{"compound": "LaPt4Zn", "space_group": "F-43m", "method": "r²SCAN", "mean Bader charge (La) [e]": 1.67, "mean Bader charge (Pt) [e]": -0.52, "mean Bader charge (Zn) [e]": 0.41}
{"compound": "Li8Ce7Ge10", "space_group": "Cmmm", "method": "r²SCAN", "mean Bader charge (Li) [e]": 0.84, "mean Bader charge (Ce) [e]": 1.39, "mean Bader charge (Ge) [e]": -1.64}
{"compound": "Sc2Pd3Al", "space_group": "P-3m1", "method": "r²SCAN", "mean Bader charge (Sc) [e]": 1.62, "mean Bader charge (Pd) [e]": -1.48, "mean Bader charge (Al) [e]": 1.20}
{"compound": "RbCu2Br3", "space_group": "Cmcm", "method": "r2SCAN+rVV10", "mean Bader charge (Rb) [e]": 0.86, "mean Bader charge (Cu) [e]": 0.48, "mean Bader charge (Br) [e]": -0.61}
{"compound": "YScPt2Ga4", "space_group": "Amm2", "method": "r²SCAN", "mean Bader charge (Y) [e]": 1.72, "mean Bader charge (Sc) [e]": 1.61, "mean Bader charge (Pt) [e]": -1.70, "mean Bader charge (Ga) [e]": 0.02}
{"compound": "AgHgPS4", "space_group": "Pc", "method": "r²SCAN", "mean Bader charge (Ag) [e]": 0.46, "mean Bader charge (Hg) [e]": 0.60, "mean Bader charge (P) [e]": 1.48, "mean Bader charge (S) [e]": -0.64}
{"compound": "CaCrAl11", "space_group": "C2/m", "method": "r²SCAN", "mean Bader charge (Ca) [e]": 1.33, "mean Bader charge (Cr) [e]": -0.68, "mean Bader charge (Al) [e]": -0.06}
{"compound": "YPd4Sn", "space_group": "C2/m", "method": "r²SCAN", "mean Bader charge (Y) [e]": 1.72, "mean Bader charge (Pd) [e]": -0.56, "mean Bader charge (Sn) [e]": 0.51}
{"compound": "RbK(BF4)2", "space_group": "R-3m", "method": "r²SCAN", "mean Bader charge (Rb) [e]": 0.94, "mean Bader charge (K) [e]": 0.92, "mean Bader charge (B) [e]": 2.52, "mean Bader charge (F) [e]": -0.86}
{"compound": "beta-CsBiS2", "space_group": "P21/c", "method": "r2SCAN+rVV10", "mean Bader charge (Cs) [e]": 0.82, "mean Bader charge (Bi) [e]": 1.21, "mean Bader charge (S) [e]": -1.01}
{"compound": "Sr3Fe2GaO9", "space_group": "P-3m1", "method": "r2SCAN+U", "mean Bader charge (Sr) [e]": 1.63, "mean Bader charge (Fe) [e]": 1.98, "mean Bader charge (Ga) [e]": 2.02, "mean Bader charge (O) [e]": -1.21}
{"compound": "ordered Cs1.5K0.5HgCl4", "space_group": "P-3m1", "method": "r2SCAN+rVV10", "mean Bader charge (Cs) [e]": 0.89, "mean Bader charge (K) [e]": 0.83, "mean Bader charge (Hg) [e]": 0.88, "mean Bader charge (Cl) [e]": -0.66}
{"compound": "Rh2IrSe6", "space_group": "C2/m", "method": "r²SCAN", "mean Bader charge (Rh) [e]": 0.28, "mean Bader charge (Ir) [e]": 0.23, "mean Bader charge (Se) [e]": -0.13}
{"compound": "CaYMgZn", "space_group": "F-43m", "method": "r²SCAN", "mean Bader charge (Ca) [e]": 1.26, "mean Bader charge (Y) [e]": 1.14, "mean Bader charge (Mg) [e]": -0.59, "mean Bader charge (Zn) [e]": -1.81}
{"compound": "Mg2FeNbO6", "space_group": "R3", "method": "r2SCAN+U", "mean Bader charge (Mg) [e]": 1.76, "mean Bader charge (Fe) [e]": 1.93, "mean Bader charge (Nb) [e]": 2.85, "mean Bader charge (O) [e]": -1.38}
{"compound": "Ba3Pd2As3", "space_group": "Cmcm", "method": "r2SCAN+rVV10", "mean Bader charge (Ba) [e]": 1.28, "mean Bader charge (Pd) [e]": -0.55, "mean Bader charge (As) [e]": -0.91}